{"formula": "hexagonal BN", "case": "substitutional magnesium on the boron site, at the measured lattice, charge +1, spin 1, about C3v symmetry, nucleus: B with 3 N at 1.43 to 1.45 Å, 1.43 Å from the atom with the most spin, mean of 6 alike", "xc": "HSE06", "quadrupole coupling eQVzz/h of ¹¹B [MHz]": 3.71, "field-gradient asymmetry η": 0.11, "net spin on the atom (in its Voronoi cell) [electrons]": 0.006, "net s spin on the atom (in its PAW sphere) [electrons]": -0.002}